1. monoclinic RhPt3Bi4 [P2/m]: r2SCAN optical absorption per unit volume of a small spherical particle in water between 400 and 700 nm 17 μm²/μm³, optical absorption per unit volume of a small spherical particle in water between 700 and 1350 nm 3.3 μm²/μm³
2. monoclinic Pd8Au2Sn [C2/m]: r2SCAN optical absorption per unit volume of a small spherical particle in water between 400 and 700 nm 19 μm²/μm³, optical absorption per unit volume of a small spherical particle in water between 700 and 1350 nm 4.2 μm²/μm³
3. rhombohedral Li2RhGe2 [R-3m]: r2SCAN optical absorption per unit volume of a small spherical particle in water between 400 and 700 nm 18 μm²/μm³, optical absorption per unit volume of a small spherical particle in water between 700 and 1350 nm 7.6 μm²/μm³
4. Ca2NiC2 [C2/c]: r2SCAN optical absorption per unit volume of a small spherical particle in water between 400 and 700 nm 19 μm²/μm³, optical absorption per unit volume of a small spherical particle in water between 700 and 1350 nm 12 μm²/μm³
5. monoclinic ordered Sc2Te2.5Se0.5 [C2/m]: r2SCAN+rVV10 optical absorption per unit volume of a small spherical particle in water between 400 and 700 nm 14 μm²/μm³, optical absorption per unit volume of a small spherical particle in water between 700 and 1350 nm 1.9 μm²/μm³
6. Y2ZnGa3 [Fmmm]: r2SCAN optical absorption per unit volume of a small spherical particle in water between 400 and 700 nm 15 μm²/μm³, optical absorption per unit volume of a small spherical particle in water between 700 and 1350 nm 7.1 μm²/μm³
7. tetragonal ZrTiSn [P4/nmm]: r2SCAN optical absorption per unit volume of a small spherical particle in water between 400 and 700 nm 15 μm²/μm³, optical absorption per unit volume of a small spherical particle in water between 700 and 1350 nm 5.1 μm²/μm³
8. monoclinic Ir3Te4S2 [C2/m]: r2SCAN optical absorption per unit volume of a small spherical particle in water between 400 and 700 nm 8.3 μm²/μm³, optical absorption per unit volume of a small spherical particle in water between 700 and 1350 nm 3.2 μm²/μm³
9. rhombohedral MgTiNi2Sn2 [R3m]: r2SCAN optical absorption per unit volume of a small spherical particle in water between 400 and 700 nm 11 μm²/μm³, optical absorption per unit volume of a small spherical particle in water between 700 and 1350 nm 6.7 μm²/μm³
10. monoclinic Ti3WB4 [Pm]: r2SCAN optical absorption per unit volume of a small spherical particle in water between 400 and 700 nm 12 μm²/μm³, optical absorption per unit volume of a small spherical particle in water between 700 and 1350 nm 5.1 μm²/μm³
11. orthorhombic TmWC2 [Pnma]: r2SCAN optical absorption per unit volume of a small spherical particle in water between 400 and 700 nm 13 μm²/μm³, optical absorption per unit volume of a small spherical particle in water between 700 and 1350 nm 7.0 μm²/μm³
12. rhombohedral MgIn3Ga3 [R-3]: r2SCAN optical absorption per unit volume of a small spherical particle in water between 400 and 700 nm 3.3 μm²/μm³, optical absorption per unit volume of a small spherical particle in water between 700 and 1350 nm 0.87 μm²/μm³
13. MoRhPt [Imm2]: r2SCAN optical absorption per unit volume of a small spherical particle in water between 400 and 700 nm 6.1 μm²/μm³, optical absorption per unit volume of a small spherical particle in water between 700 and 1350 nm 2.6 μm²/μm³
14. MgNi2 [P63/mmc]: r2SCAN optical absorption per unit volume of a small spherical particle in water between 400 and 700 nm 20 μm²/μm³, optical absorption per unit volume of a small spherical particle in water between 700 and 1350 nm 4.7 μm²/μm³
15. cubic Ta3Ru [Pm-3n]: r2SCAN optical absorption per unit volume of a small spherical particle in water between 400 and 700 nm 8.1 μm²/μm³, optical absorption per unit volume of a small spherical particle in water between 700 and 1350 nm 3.4 μm²/μm³
16. monoclinic Ba2Pd2Ag [C2/c]: r2SCAN optical absorption per unit volume of a small spherical particle in water between 400 and 700 nm 20 μm²/μm³, optical absorption per unit volume of a small spherical particle in water between 700 and 1350 nm 7.4 μm²/μm³
17. Y2ZrNiCu2Al3 [Amm2]: r2SCAN optical absorption per unit volume of a small spherical particle in water between 400 and 700 nm 16 μm²/μm³, optical absorption per unit volume of a small spherical particle in water between 700 and 1350 nm 5.9 μm²/μm³
18. LaAg2Sn2 [P4/nmm]: r2SCAN optical absorption per unit volume of a small spherical particle in water between 400 and 700 nm 16 μm²/μm³, optical absorption per unit volume of a small spherical particle in water between 700 and 1350 nm 5.8 μm²/μm³
19. hexagonal HoGa3 [P6_3/mmc]: r2SCAN optical absorption per unit volume of a small spherical particle in water between 400 and 700 nm 9.4 μm²/μm³, optical absorption per unit volume of a small spherical particle in water between 700 and 1350 nm 2.6 μm²/μm³
20. tetragonal MgPd12Al3 [P4/mmm]: r2SCAN optical absorption per unit volume of a small spherical particle in water between 400 and 700 nm 14 μm²/μm³, optical absorption per unit volume of a small spherical particle in water between 700 and 1350 nm 5.4 μm²/μm³
21. cubic Co3CuN [Pm-3m]: r2SCAN optical absorption per unit volume of a small spherical particle in water between 400 and 700 nm 16 μm²/μm³, optical absorption per unit volume of a small spherical particle in water between 700 and 1350 nm 5.4 μm²/μm³
22. Y5AsSe5 [C2/m]: r2SCAN+rVV10 optical absorption per unit volume of a small spherical particle in water between 400 and 700 nm 5.3 μm²/μm³, optical absorption per unit volume of a small spherical particle in water between 700 and 1350 nm 25 μm²/μm³
23. orthorhombic Y2Cu5Zn5 [Pmmm]: r2SCAN optical absorption per unit volume of a small spherical particle in water between 400 and 700 nm 31 μm²/μm³, optical absorption per unit volume of a small spherical particle in water between 700 and 1350 nm 3.4 μm²/μm³
24. orthorhombic NbAuGaAl [Pmmm]: r2SCAN optical absorption per unit volume of a small spherical particle in water between 400 and 700 nm 12 μm²/μm³, optical absorption per unit volume of a small spherical particle in water between 700 and 1350 nm 7.1 μm²/μm³